Calculations on the second transition state in the aqueous cleavage of the Sn-O bond of Sn(OH)3-OSn(OH)2CH3 (a cluster model of a tin-oxo resist) by HF with H3O⁺ (3 further explicit waters, etchant at 1 mol/L, its parts already together, a path on which the metal first binds the new group; at this point: Sn-O breaks) with ωB97M-V/SMD//B3LYP-D4 yield a Sn-O WBO (bond to leaving group) of 0.05, an IAO partial charge of the central Sn of 2.02 e and a q_IAO(leaving O) of -0.91 e.

Calculations on the TS2 structure on the Sn–O cleavage pathway of Sn(OH)2F-OSn(OH)3 (a molecular model of SnO2) reacting with HCl in water (3 further explicit waters, etchant at 1 mol/L, its parts already together, a path on which the metal first binds the new group; at this point: Sn-O breaks) with ωB97M-V/SMD//B3LYP-D4 yield a Sn-O WBO (bond to leaving group) of 0.05, an IAO partial charge of the central Sn of 1.87 e and a q_IAO(leaving O) of -0.93 e.

Calculations on the first transition state in the aqueous cleavage of the Sn-O bond of Sn(OH)3-OSn(OH)3 (a cluster model of SnO2) by F⁻ (3 further explicit waters, etchant at 1 mol/L, a path on which the metal first binds the new group; at this point: Sn-F forms and H transfer) with ωB97M-V/SMD//B3LYP-D4 yield a Sn-O WBO (bond to leaving group) of 0.41, an IAO partial charge of the central Sn of 1.96 e, a q_IAO(leaving O) of -0.86 e and a Wiberg bond index of the forming Sn–F bond of 0.04.